DFT results

Calculations on a Ca-for-In substitution in bixbyite In2O3 (In site, CN = 6 (O), d_avg = 2.18 Å, M = 1 μB (q = 0), 0 μB (q = -1)) with HSE06 (remark: the same atoms are lower as another defect; the host also self-traps holes; from an extrapolated curve; such barriers missed their lab check, and real ones can be far lower) yield a classical activation energy for hole capture at charge -1, from the CC diagram of 0.02 eV and an activation barrier for capture of a hole at charge -1, Marcus model of 0.04 eV.
Calculations on the vacancy–Ti complex (Vac_O–Ti_Hf) in monoclinic HfO2 (P2_1/c, no. 14) (O site, CN = 3 (Hf), d_avg = 2.08 Å, M = 0 μB (q = +2), 1 μB (q = +1)) with DD-r2SCAN (remark: from an extrapolated curve; such barriers missed their lab check, and real ones can be far lower) yield a classical barrier for electron capture at charge state +2 (configuration-coordinate diagram) of 1.11 eV.
Calculations on Mg on Ti's site in anatase TiO2 (I41/amd) (net spin 1 μB at charge -1 and 0 μB at charge -2) with r2SCAN (remark: one charge is never the lowest (negative U); such barriers missed their lab check, and real ones can be far lower) yield a classical barrier for electron capture at charge state -1 (configuration-coordinate diagram) of 0.20 eV.
With HSE06, we obtain for the vacancy–F complex (Vac_Ga–F_O) in β-Ga2O3 (C2/m, no. 12) (Ga site with 4 O neighbours at a mean 1.84 Å and O site with 3 Ga neighbours at a mean 1.91 Å, magnetic moment 2 μ_B at q = 0 and 1 μ_B at q = -1) (remark: the carrier changes its orbital on the way; from an extrapolated curve; such barriers missed their lab check, and real ones can be far lower) a classical barrier for electron capture at charge state 0 (configuration-coordinate diagram) of 0.36 eV.
Calculations on a Li-for-Al substitution in w-AlN (M_tot = 1 μ_B at q = -1, M_tot = 0 μ_B at q = -2) with DD-r2SCAN (remark: from an extrapolated curve; such barriers missed their lab check, and real ones can be far lower) yield a classical activation energy for hole capture at charge -2, from the CC diagram of 0.88 eV.
Calculations on a C-for-O substitution in monoclinic ZrO2 (O site with Zr coordination number 4 and average bond distance 2.21 Å, supercell moment 0 μB for charge 0, 1 μB for charge -1, metastable atomic arrangement for charge 0) with r2SCAN (remark: one charge is never the lowest (negative U); a lower electronic state was found; one vibration describes it poorly; the host also self-traps holes; such barriers missed their lab check, and real ones can be far lower) yield a classical activation energy for hole capture at charge -1, from the CC diagram of 0.04 eV.
Calculations on the Mg–B complex (Mg_Si–B_Si) in 4H-SiC (both on k sites of Si, spin moment 3 μB in charge state 0 and 2 μB in charge state -1, metastable in charge state -1) with HISS (remark: the spin is unsure; the carrier changes its orbital on the way; such barriers missed their lab check, and real ones can be far lower) yield a classical activation energy for hole capture at charge -1, from the CC diagram of 0.23 eV and an activation barrier for capture of a hole at charge -1, Marcus model of 0.16 eV.
With HSE06, we obtain for Ga on As's site next to a vacancy of As in zinc-blende GaAs (F-43m) (net spin 1 μB at charge -2 and 0 μB at charge -3, in a metastable form at charge -2) (remark: one charge is never the lowest (negative U); the same atoms are lower as another defect; such barriers missed their lab check, and real ones can be far lower) a classical barrier for electron capture at charge state -2 (configuration-coordinate diagram) of 0.02 eV and an electron capture barrier from Marcus theory (initial charge state -2) of 0.04 eV.
Calculations on Ag on Al's site in alpha-Al2O3 (R-3c) (net spin 2 μB at charge 0 and 1 μB at charge -1) with HSE06 (remark: the carrier changes its orbital on the way; such barriers missed their lab check, and real ones can be far lower) yield a classical activation energy for hole capture at charge -1, from the CC diagram of 0.86 eV and an activation barrier for capture of a hole at charge -1, Marcus model of 0.65 eV.
Calculations on a Pd-for-Ga substitution in zinc-blende GaP (F-43m, no. 216) (M_tot = 1 μ_B at q = -2, M_tot = 0 μ_B at q = -3) with r2SCAN (remark: such barriers missed their lab check, and real ones can be far lower) yield a classical barrier for electron capture at charge state -2 (configuration-coordinate diagram) of 0.00 eV and an electron capture barrier from Marcus theory (initial charge state -2) of 0.00 eV.
Calculations on a vanadium-for-Y substitution in C-type Y2O3 (Y site, CN = 6 (O), d_avg = 2.28 Å, M = 1 μB (q = +3), 0 μB (q = +2)) with HISS (remark: the host also self-traps holes; such barriers missed their lab check, and real ones can be far lower) yield a classical activation energy for hole capture at charge +2, from the CC diagram of 0.07 eV and an activation barrier for capture of a hole at charge +2, Marcus model of 0.07 eV.
Calculations on N on B's site in BN (F-43m) (net spin 1 μB at charge -1 and 0 μB at charge -2, in a metastable form at charge -1) with HISS (remark: such barriers missed their lab check, and real ones can be far lower) yield a classical barrier for electron capture at charge state -1 (configuration-coordinate diagram) of 0.07 eV and an electron capture barrier from Marcus theory (initial charge state -1) of 0.12 eV.
With DD-r2SCAN, we obtain for a Sb-for-La substitution in hexagonal La2O3 (P-3m1, no. 164) (net spin moment: 0 μB for charge +2, 1 μB for charge +1, metastable defect configuration for charge +2) (remark: one charge is never the lowest (negative U); the host also self-traps holes; such barriers missed their lab check, and real ones can be far lower) a classical activation energy for hole capture at charge +1, from the CC diagram of 0.27 eV and an activation barrier for capture of a hole at charge +1, Marcus model of 0.07 eV.
With r2SCAN, we obtain for the vacancy–Sn complex (Vac_Ga–Sn_Ga) in monoclinic InGaZnO4 (P2/m, no. 10) (cation-ordered cell, M = 1 μB at charge -1, M = 0 μB at charge -2) (remark: one charge is never the lowest (negative U); such barriers missed their lab check, and real ones can be far lower) a classical barrier for electron capture at charge state -1 (configuration-coordinate diagram) of 0.21 eV, an electron capture barrier from Marcus theory (initial charge state -1) of 0.24 eV and an activation barrier for capture of a hole at charge -2, Marcus model of 0.05 eV.
With DD-r2SCAN, we obtain for a Zr-for-Sc substitution in C-type Sc2O3 (Sc site, CN = 6 (O), d_avg = 2.12 Å, M = 0 μB (q = +1), 1 μB (q = 0)) (remark: one charge is never the lowest (negative U); from an extrapolated curve; such barriers missed their lab check, and real ones can be far lower) a classical barrier for electron capture at charge state +1 (configuration-coordinate diagram) of 0.02 eV and an electron capture barrier from Marcus theory (initial charge state +1) of 0.03 eV.
With DD-r2SCAN, we obtain for a Zn-for-Sn substitution in rutile SnO2 (P4_2/mnm, no. 136) (M_tot = 1 μ_B at q = -1, M_tot = 0 μ_B at q = -2) (remark: the carrier changes its orbital on the way; such barriers missed their lab check, and real ones can be far lower) a classical barrier for electron capture at charge state -1 (configuration-coordinate diagram) of 0.09 eV, an electron capture barrier from Marcus theory (initial charge state -1) of 0.15 eV and an activation barrier for capture of a hole at charge -2, Marcus model of 0.10 eV.